Simulation summary

Y3Ru2In in P4/mmm / PBEsol+DMFT / maximum dynamically screened moment of a d shell in the paramagnetic state: 0.061 μB / largest instantaneous d-shell magnetic moment: 1.455 μB / ratio of the quasiparticle effective mass to the band mass: 1.068